First-principles data

*CH2 → *CH + *H on TaSi2(10-12) (Si-terminated)
functional: r2SCAN+rVV10//rev-vdW-DF2
remark: the same calculation in rev-vdW-DF2 missed its lab check; the surface itself rearranges
forward activation barrier from the adsorbed reactant: 0.55 eV